Calculated properties

RPBE//rev-vdW-DF2 gives the reaction Ir(EtCp)(cod)* → Ir(cyclo[CCH2CH2CHCHCH2CH2CH])(EtCp)* + H* on Ir(111) precovered with 1.2 (EtCp) per nm² (1.61 nm² cell, cod: 1,5-cyclooctadiene) (remark: it binds differently on the clean surface) an ETS(covered) − ETS(clean), both relative to the gas phase of 0.54 eV. RPBE//rev-vdW-DF2 gives the reaction Mo((CH3)3CN)2(N(CH3)2)2* → Mo(CH3C(CH2)(CH3)N)((CH3)3CN)(N(CH3)2)2* + H* on Mo(321) precovered with 5.4 Al per nm² (simulation cell of 1.67 nm² in the surface plane) (remark: the clean surface was searched harder than the layer) an ETS(covered) − ETS(clean), both relative to the gas phase of 1.75 eV. rev-vdW-DF2 predicts that HCl(ads) → Cl(ads) + H(ads) on Rh(111) at 6.0 nm⁻² N precoverage (simulation cell of 1.01 nm² in the surface plane) (remark: this method missed its lab check on clean surfaces' barriers; the layer has a lower arrangement that the search missed; the layer rearranges into a lower form than its reference; the clean surface's value is doubtful) has an ETS(covered) − ETS(clean), both relative to the gas phase of -0.15 eV. rev-vdW-DF2 predicts that the reaction Ru(EtCp)2* → Ru(EtCp)* + (EtCp)* on Ru(0001) precovered with 0.6 (EtCp) per nm² (1.59 nm² cell) (remark: this method missed its lab check on clean surfaces' barriers; the clean surface's value is doubtful; DFT didn't follow the whole path) has an ETS(covered) − ETS(clean), both relative to the gas phase of -0.11 eV. r2SCAN+rVV10//rev-vdW-DF2 gives the reaction Ti(N(CH3)2)4* → Ti(CH3NCH2)(N(CH3)2)3* + H* on Si-terminated C54-TiSi2(111) precovered with 17.6 Ti per nm² (simulation cell of 1.82 nm² in the surface plane) (remark: the same calculation in rev-vdW-DF2 missed its lab check on clean surfaces' barriers; the barrier may be too high, as the path starts above the reactants' lowest state; the program warned about an electronic state; the clean surface was searched harder than the layer; it binds differently on the clean surface) an ETS(covered) − ETS(clean), both relative to the gas phase of -2.45 eV. optB88-vdW//rev-vdW-DF2 predicts that the reaction Cu(dmap)2* → Cu(CH3N(CH3)CH2C(CH3)O)(dmap)* + H* on Al-terminated θ-CuAl2(001) precovered with 5.5 CH3 per nm² (1.83 nm² cell, dmap: 1-dimethylamino-2-propoxide) (remark: the same calculation in rev-vdW-DF2 missed its lab check on clean surfaces' barriers; the surface itself rearranges; the layer rearranges into a higher form than its reference, and a lower one may exist; it binds differently on the clean surface) has an ETS(covered) − ETS(clean), both relative to the gas phase of 1.54 eV. r2SCAN+rVV10//rev-vdW-DF2 predicts that the reaction Al(CH3)3* → Al(CH3)2* + CH3* on Al/Ni-terminated NiAl(110) precovered with 7.5 Cl per nm² (simulation cell of 0.94 nm² in the surface plane) (remark: the same calculation in rev-vdW-DF2 missed its lab check on clean surfaces' barriers; it binds differently on the clean surface) has an ETS(covered) − ETS(clean), both relative to the gas phase of 0.87 eV.